Computed values

* CrSbS3, sheet: HSE03 magnetic moment 0.60 μB per atom
* PdCo3 (space group Pm-3m): PBE magnetic moment 1.39 μB per atom
* Cr2PtP (space group C2): PBE magnetic moment 0.00 μB per atom
* CsVBr3 (space group P6_3/mmc), magnetic ordering: ferromagnetic: PW91 magnetic moment 0.45 μB per atom
* CoNiAl3 (space group R3m), -2% equibiaxial strain in (0001): PBEsol magnetic moment 0.26 μB per atom
* Cu2CoNi9O16 (space group P-4m2): r²SCAN magnetic moment 0.04 μB per atom
* Li2Co3CuB (space group Fd-3m): PBE magnetic moment 0.36 μB per atom
* CoCl2 (space group P-3m1), on the lattice of CoBr2: LDA (VWN) magnetic moment 1.00 μB per atom
* CoBr2, sheet: revPBE magnetic moment 1.00 μB per atom
* Na3Cr3GeO8 (space group P2/m): PBEsol magnetic moment 0.20 μB per atom
* Ir2CoPtAl4 (space group Cmmm): r²SCAN magnetic moment 0.15 μB per atom
* LiCNi3 (space group Pm-3m): WC magnetic moment 0.00 μB per atom
* MgFe2B2 (space group I4/mmm), same cell size and shape as LuFe2B2: LDA (VWN) magnetic moment 0.49 μB per atom
* Cr4V2Si5 (space group Ibam): PBE magnetic moment 0.24 μB per atom
* VSnS4 (space group P2/m), +3% biaxial strain in the (100) plane: LDA magnetic moment 0.12 μB per atom
* LiCrMo2O8 (space group P-1): r²SCAN magnetic moment 0.25 μB per atom